{"formula": "YMgGa", "sg": "P6̄2m", "xc": "r2SCAN meta-GGA", "CIE L*": 82, "colour parameter a*": -3, "b* coordinate in CIELAB colour space": 3, "C*": 4}
{"formula": "Sc₂Ru₂In", "sg": "Immm", "xc": "r2SCAN meta-GGA", "CIE L*": 78, "colour parameter a*": 1, "b* coordinate in CIELAB colour space": 0.00, "C*": 2}
{"formula": "TiRhAuZn", "sg": "P4mm", "xc": "r2SCAN meta-GGA", "CIE L*": 76, "colour parameter a*": 4, "b* coordinate in CIELAB colour space": 2, "C*": 4}
{"formula": "Mg₂GaSi", "sg": "P2₁/m", "xc": "r2SCAN meta-GGA", "CIE L*": 78, "colour parameter a*": -4, "b* coordinate in CIELAB colour space": -8, "C*": 9}
{"formula": "Sr₂RhGa₃", "sg": "P6₃/mmc", "xc": "r2SCAN meta-GGA", "CIE L*": 76, "colour parameter a*": 0.00, "b* coordinate in CIELAB colour space": 1, "C*": 1}
{"formula": "Zr₃NiRh₂Ga₃", "sg": "P6̄2m", "xc": "r2SCAN meta-GGA", "CIE L*": 79, "colour parameter a*": -2, "b* coordinate in CIELAB colour space": 1, "C*": 2}
{"formula": "La₂Au₆Ge₃", "sg": "P6̄2m", "xc": "r2SCAN meta-GGA", "CIE L*": 76, "colour parameter a*": 1, "b* coordinate in CIELAB colour space": 4, "C*": 4}
{"formula": "Ni₃Zn₂Sb", "sg": "P3̄m1", "xc": "r2SCAN meta-GGA", "CIE L*": 75, "colour parameter a*": -4, "b* coordinate in CIELAB colour space": 12, "C*": 12}
{"formula": "SrIr₄SnP₂", "sg": "P4/mmm", "xc": "r2SCAN meta-GGA", "CIE L*": 72, "colour parameter a*": 0.00, "b* coordinate in CIELAB colour space": -1, "C*": 2}
{"formula": "CaPtIn₅", "sg": "P4/mmm", "xc": "r2SCAN meta-GGA", "CIE L*": 87, "colour parameter a*": -2, "b* coordinate in CIELAB colour space": 8, "C*": 8}
{"formula": "holmium hexaboride", "sg": "Pm3̄m", "xc": "r2SCAN meta-GGA", "CIE L*": 43, "colour parameter a*": 4, "b* coordinate in CIELAB colour space": -24, "C*": 24}
{"formula": "Ir₃PdGe₄", "sg": "Pm", "xc": "r2SCAN meta-GGA", "CIE L*": 73, "colour parameter a*": 1, "b* coordinate in CIELAB colour space": -1, "C*": 1}